First-principles data

When CoIrF6 (R-3) is calculated with r2SCAN+U and HSE06, the frequency ω of the strongest infrared-active mode is 554 cm-1, the IIR of the strongest band is 1086 km/mol, the total intensity of the IR-active modes is 2118 km/mol and the highest polar LO phonon frequency is 648 cm-1.

We ran r2SCAN on γ-Ge3N4 (Fd-3m) and found that its ε(0) is 14.8. As measured, Ge3N4 (amorphous) has a static permittivity of 8 (film, vapor deposited, average over growth temperatures).

When L12 NbRu₃ is calculated with r2SCAN, the average self-force constant of Nb is 133 N/m and the average self-force constant of Ru is 151 N/m.

We ran PBEsol on monoclinic palladium selenide Pd₇Se₂ (P2₁/c, No. 14) and found that its ħω_p is 2.4 eV, its r.m.s. band velocity at the Fermi level is 0.26 ×10⁶ m/s, its total density of states at EF (spin up + spin down) is 0.47 per eV per atom, its electron–phonon coupling constant λ is 0.40, its transport e-ph coupling strength (λtr) is 0.41 and its phonon energy at 50% of the integrated transport EPC strength λtr is 10 meV.

We ran r2SCAN on YScO3 (Pnma) (at 300 K) and found that its lattice thermal conductivity is 3.7 W m-1 K-1, its κL (isotopically pure) is 3.7 W m-1 K-1, its lattice thermal conductivity of a polycrystal with 100 nm grains is 2.7 W m-1 K-1, its phononic thermal diffusivity is 1.4 mm²/s, its volumetric heat capacity at constant volume is 2.66 MJ/(m³ K) and its heat-capacity-weighted anharmonic linewidth-to-frequency ratio in percent is 3.4. In experiments on YScO3 (cubic sesquioxide, Ia-3), the thermal conductivity is 4.1 W/(m K) (single crystal, undoped).

When monoclinic MnAs₄S₇ (C2/m, No. 12) is calculated with r2SCAN+rVV10 (remark: has imaginary modes; without LO-TO splitting), the highest Γ-point phonon frequency is 363 cm-1.

When tetragonal spinel LiZnNbO₄ is calculated with r2SCAN (remark: signs depend on the cell's orientation), the piezoelectric modulus d14 is -1.6 pC/N.

We ran r2SCAN on tetragonal K₅Nb(CN)₈ (I-4, No. 82) and found that its dominant Raman mode frequency is 2150 cm-1, its integrated intensity of the strongest Raman line as a percentage of the total is 18, its scattering efficiency of the strongest Raman line is 250 ×10⁻⁹ per cm per sr, its Raman efficiency summed over all modes is 1400 ×10⁻⁹ per cm per sr and its average high-frequency dielectric constant ε∞ is 2.88.

When tetragonal Ba₂Ca₂As₂O (I4/mmm, No. 139) is calculated with r2SCAN+rVV10, the cV(298 K) is 0.315 kJ/(kg K).

When monoclinic Ba₃B₆O₁₁F₂ (P2₁, No. 4) is calculated with r2SCAN (remark: signs depend on the cell's orientation), the nonlinear optical coefficient d22 is 1.25 pm/V, the nonlinear optical coefficient d16 is -0.89 pm/V, the nonlinear optical coefficient d14 is -0.62 pm/V and the nonlinear optical coefficient d23 is -0.51 pm/V.

We ran r2SCAN+rVV10 on monoclinic KYGeS₄ (P2₁, No. 4) (at 300 K) and found that its 3rd-order/2nd-order force ratio in percent for thermal displacements with classical statistics is 18, its percentage contribution of four-phonon processes to the scattering of heat-carrying phonons is 12 and its percentage contribution of tunneling to thermal conductivity is 13.

When Ca2Bi2O2Se3 (C2/m) is calculated with HSE06 with spin–orbit coupling, the ratio of electrical conductivity to relaxation time at 600 K without doping is 0.00051 ×10¹⁸ per Ω m s and the ratio of electrical conductivity to relaxation time at 900 K without doping is 0.024 ×10¹⁸ per Ω m s.

When sarcopside-type Co₃(PO₄)₂ (at 300 K) is calculated with r2SCAN+U, the 50% quantile of the κL-weighted phonon frequency distribution for a 100 nm grain size is 79 cm-1 and the 90% quantile of the κL-weighted phonon frequency distribution for a 100 nm grain size is 194 cm-1.

When triclinic lithium iron nitride Li₄FeN₂ (P-1, No. 2) is calculated with r2SCAN, the Li RMS displacement per axis at 0 K is 0.087 Å, the Fe RMS displacement per axis at 0 K is 0.045 Å and the N RMS displacement per axis at 0 K is 0.062 Å.

We ran r2SCAN+rVV10 on hexagonal ordered MoTe₀.₅Se₁.₅ (P-6m2, No. 187) (remark: without LO-TO splitting) and found that its highest Γ-point phonon frequency is 349 cm-1.

When tetragonal silver nickel fluoride AgNi₂F₆ (P4₂/mnm, No. 136) is calculated with r2SCAN+U (remark: has imaginary modes), the phonon ω_min (imaginary modes negative) is -52 cm-1, the largest phonon frequency in the Brillouin zone is 525 cm-1 and the highest LO phonon frequency at Γ is 523 cm-1.